DFT results

| Crystal | Symmetry | Case | Functional | Remark | Result |
|---|---|---|---|---|---|
| InYO2 | R-3m, #166 | - | SevenNet-l3i5 (machine-learned potential) | without LO-TO splitting | highest zone-center phonon frequency 544 cm-1 |
| Ag2ZnIn | I-4m2, #119 | - | PBEsol | - | elastic constant C13 81.20 GPa; elastic constant C33 120.8 GPa; elastic constant C44 25.67 GPa; Drude plasma energy (mean over directions) 7.294 eV; Drude plasma energy (in the basal plane) 7.775 eV; Drude plasma energy (along c) 6.223 eV |
| TiTeSe2S2 | P-1, #2 | +1.2% biaxial strain in the (100) plane | r2SCAN+D3(BJ) | - | volume 24.0 Å³/atom |
| Cs2TiBr4Cl2 | I4/mmm, #139 | - | LDA | - | volume 29.1 Å³/atom |
| Sc2S | P-3m1 | +1.2% uniaxial strain along [1-100] | WC | - | volume 20.2 Å³/atom |
| 2H delafossite AuAlO2 | - | - | r²SCAN | - | density 9.549 g/cm³; mean distance to the nearest neighbour 1.969 Å; lattice constant a 2.899 Å; lattice constant c 12.23 Å; mean distance from Au to its 2 nearest neighbours 2.115 Å |
| TiTa4 | R-3m, #166 | - | TASK | - | density of states within about 0.2 eV of the Fermi level 1.311 states/eV per atom |
| CsReCl6 | R-3, #148 | - | r²SCAN | - | formation energy -1.25 eV/atom |